DFT results

WMoS3Se (space group P3m1), under uniaxial strain of +1.2% in the [0001] direction | MGGAC | calculated band gap 0.69 eV
Be4CdSSe4 (space group Imm2) | LDA (remark: doubtful: it includes the strain energy of another functional's geometry) | formation enthalpy -0.78 eV per atom
AsSBr (space group P63mc) | rev-vdW-DF2 | bulk modulus B 28 GPa
ZnPb2Br5Cl (space group Cm) | r2SCAN | lowest zone-centre optic mode frequency (negative when imaginary) -38.85 1/cm | ⟨ε_∞⟩ 4.294 | n_avg (long-wavelength limit, mean over directions) 2.072
Ba2CuAu (space group P6_3/mmc) | HSE06 | bulk modulus B 18 GPa
Mg2Zn3SSe4 (space group Cm) | HSE06 | average distance from Mg to its 4 nearest neighbors 2.538 angstrom
LiMgPtAs (space group F-43m), with the lattice vectors of LiMgPtSb | r2SCAN (remark: without LO-TO splitting) | ω_max(Γ) 287 1/cm
Cs6OS2 (space group P-3m1) | PBEsol | bulk modulus B 19 GPa
Sr2Cr3As2O2 (space group I-4m2), under 12 GPa | HSE06 | mean atomic volume 15.1 Å³ per atom
FeIr7 (space group Fm-3m), at 15 GPa | HSE06 (remark: not the ground state) | mean atomic volume 13.4 Å³ per atom
BaGaSiF (space group P4/nmm) | r2SCAN | mean atomic volume 21.7 Å³ per atom
Nb3Mo3RuIr (space group Pmm2) | r2SCAN | unit-cell parameter a 5.051 angstrom | b-axis lattice constant 5.059 angstrom | c lattice constant 5.045 angstrom | crystallographic density D_x 11.07 g/cm^3 | average nearest-neighbor distance ⟨d_NN⟩ 2.595 angstrom
Ga7Sn3 (space group C2/m) | HSE06 (remark: doubtful) | DOS within ~0.2 eV of E_F 0.340 states/eV per atom
Ca2ZnTe2S (space group Immm) | r²SCAN+D4 | ⟨ε_∞⟩ 6.890 | n_avg (long-wavelength limit, mean over directions) 2.625
SiSn (space group Imm2), under uniaxial strain of -1.5% in the [001] direction | r2SCAN | unit-cell parameter a 4.259 angstrom | b-axis lattice constant 7.396 angstrom | c lattice constant 7.212 angstrom | crystallographic density D_x 4.291 g/cm^3 | average nearest-neighbor distance ⟨d_NN⟩ 2.480 angstrom | min. Si–1NN distance 2.369 angstrom
MgZn3STe3 (space group Pmm2) | PET-OMAD-S (machine-learned potential) | elastic Debye temperature θ_D 223.9 K